First-principles data

Ba2Cu6P3 [No. 189], Sr on the Ba site, 1 out of 6 by HSE06 -> ΔE_sub 0.22 eV
Y5InTe4 [No. 87], (100) surface, 9.6 Å slab by PBEsol -> density of states within about 0.2 eV of the Fermi energy 0.520 states/eV per atom